According to LAK on r2SCAN geometries, a Zn atom (bonded to 5 O; 2.60 Å from the defect) at interstitial H (charge +1; as a hydroxyl; nearest metals Ga at 2.3 Å, Zn at 2.6 Å, Ga at 2.9 Å, In at 3.1 Å and Ga at 3.2 Å) in In-Ga-Zn oxide (amorphous, 2:2:1 metal atomic ratio) (remark: such values missed their lab check; a learned potential made the glass; includes a lasting rearrangement of the glass) has a quadrupole coupling C_Q of ⁶⁷Zn of 8.9 MHz.
At the r2SCAN with semicore states level, a Zn atom (bonded to 5 O at 2.00 to 2.19 Å) in In-Ga-Zn oxide (amorphous, 3:1:2 metal atomic ratio) (undefected host, quenched structure no. 4) (remark: such values missed their lab check; a learned potential made the glass) shows a quadrupole coupling C_Q of ⁶⁷Zn of 13.6 MHz.